PbCd4S5 (I4/mmm, tetragonal), on the lattice of PbCd4Se5
functional: PBEsol
DOS within ~0.2 eV of EF: 0.081 states/eV per atom

ZnPt4Ni2Pd2 (Imm2, orthorhombic), on the lattice of MgPt4Ni2Pd2
functional: HSE06
DOS within ~0.2 eV of EF: 0.396 states/eV per atom
near-EF spin polarization: -14.89 %
maximum local spin moment: 1.473 μB

TiNi4Al5 (P4/mmm, tetragonal), -2% biaxial strain in the (001) plane
functional: r²SCAN
strain component in the direction normal to (001): 2.422 %

Ge8Si7C (R3m, rhombohedral)
functional: PET-OMat-S (machine-learned potential)
elastic stiffness coefficient c44: 47.97 GPa
ν_VRH: 0.218
Vickers hardness predicted by an empirical model: 7.860 GPa
vL (polycrystal): 6.051 km/s
polycrystalline shear wave velocity: 3.634 km/s
ΘD (elastic): 435.2 K

TiBiO3 (Pm-3m, cubic)
functional: r2SCAN+SOC
DOS within ~0.2 eV of EF: 0.616 states/eV per atom

HfNbO4 (I-4m2, tetragonal)
functional: LDA
DOS within ~0.2 eV of EF: 0.840 states/eV per atom

VTe2 (P63mc, hexagonal), +2.25% biaxial strain in the (0001) plane, other dimensions held
functional: HSE06
maximum local spin moment: 1.819 μB

NiCu2Al4 (Cmmm, orthorhombic)
functional: r²SCAN
DOS within ~0.2 eV of EF: 0.183 states/eV per atom
G_VRH: 84.23 GPa
Hill-averaged Young's modulus: 208.8 GPa
ν_VRH: 0.239
vL (polycrystal): 6.940 km/s
polycrystalline shear wave velocity: 4.064 km/s